{"compound": "Ti2Pt2SnSi", "space_group": "Pm", "system": "Ti vacancy, site 1b at 0.63 0.5 0.88", "method": "DD-RSH-CAM", "transition level above valence band (+2/+1) [eV]": 0.16, "transition level below conduction band (+2/+1) [eV]": 1.06, "transition level above valence band (+1/0) [eV]": 0.24, "transition level below conduction band (+1/0) [eV]": 0.98, "transition level above valence band (0/-1) [eV]": 0.33, "transition level below conduction band (0/-1) [eV]": 0.89}